First-principles data

- Nb2Ni2Pd (P4/mbm): r2SCAN meta-GGA elastic constant (C11) 330 GPa, elastic constant (C12) 135 GPa, elastic constant (C13) 185 GPa, elastic constant (C33) 273 GPa, elastic constant (C44) 79.2 GPa, elastic constant (C66) 110 GPa
- EuPd3 (Pm-3m): r2SCAN meta-GGA elastic constant (C11) 148 GPa, elastic constant (C12) 94.6 GPa, elastic constant (C44) 53.7 GPa
- HgCdOSe (Pca2_1): r2SCAN meta-GGA elastic constant (C44) 9.6 GPa, elastic constant (C55) 12.0 GPa, elastic constant (C66) 12.3 GPa
- HfTi5C3 (C2/m): r2SCAN meta-GGA elastic constant (C11) 351 GPa, elastic constant (C12) 92.0 GPa, elastic constant (C13) 139 GPa, elastic constant (C22) 364 GPa, elastic constant (C23) 94.5 GPa, elastic constant (C33) 344 GPa
- Sc2CoNi2 (Immm): r2SCAN meta-GGA elastic constant (C11) 202 GPa, elastic constant (C12) 111 GPa, elastic constant (C13) 86.3 GPa, elastic constant (C22) 197 GPa, elastic constant (C23) 63.5 GPa, elastic constant (C33) 171 GPa
- Y2Pd4InSi3 (P-4m2): r2SCAN meta-GGA elastic constant (C11) 184 GPa, elastic constant (C12) 78.7 GPa, elastic constant (C13) 122 GPa, elastic constant (C33) 174 GPa, elastic constant (C44) 50.2 GPa, elastic constant (C66) 45.5 GPa
- Ga2SbS4 (P4/nnc): r2SCAN meta-GGA elastic constant (C11) 57.4 GPa, elastic constant (C12) -1.8 GPa, elastic constant (C13) 8.1 GPa, elastic constant (C33) 104 GPa, elastic constant (C44) 17.7 GPa, elastic constant (C66) 13.5 GPa
- LaTi(PO4)2 (C2): r2SCAN+U elastic constant (C46) -12.3 GPa